- Sr3CaO4 in Pm-3m, (100) surface: r2SCAN (remark: with the H2O split) adsorption energy of H2O on a metal or metalloid ion -1.43 eV
- BaV4O10 in P-1, (001) surface: r2SCAN+U adsorption energy of H2O on a metal or metalloid ion -0.52 eV, adsorption energy of NH3 on a metal or metalloid ion -0.63 eV, adsorption energy of H2O on a metal or metalloid ion less that of NH3 0.11 eV
- Ag2ZnSiO4 in Pc, (010) surface plane: r2SCAN adsorption energy of H2O on a metal or metalloid ion -0.83 eV, adsorption energy of NH3 on a metal or metalloid ion -1.10 eV, adsorption energy of H2O on a metal or metalloid ion less that of NH3 0.27 eV
- orthorhombic Gd2TiO5, (210) surface plane: r2SCAN+U (remark: with the H2O split) adsorption energy of H2O on a metal or metalloid ion -1.41 eV, adsorption energy of H2O on a metal or metalloid ion less that of NH3 -0.34 eV
- NaCaAsO4 in Cmcm, (010) surface plane, on: cation: r2SCAN adsorption energy of H2O on a metal or metalloid ion -1.23 eV, adsorption energy of NH3 on a metal or metalloid ion -1.04 eV, adsorption energy of H2O on a metal or metalloid ion less that of NH3 -0.20 eV
- huntite-type ErFe3(BO3)4 in R32, (10-11) surface plane: r2SCAN+U (remark: with the H2O split) adsorption energy of H2O on a metal or metalloid ion -1.38 eV, adsorption energy of H2O on a metal or metalloid ion less that of NH3 0.18 eV
- DyVO3 in Pnma, (121) surface plane: r2SCAN+U (remark: with the H2O split) adsorption energy of H2O on a metal or metalloid ion -1.90 eV, adsorption energy of CO on a metal or metalloid ion less that of H2O 1.04 eV
- Bi2Fe4O9 in Pbam, (100) surface: r2SCAN+U (remark: with the H2O split) adsorption energy of H2O on a metal or metalloid ion -1.17 eV, adsorption energy of H2O on a metal or metalloid ion less that of NH3 -0.42 eV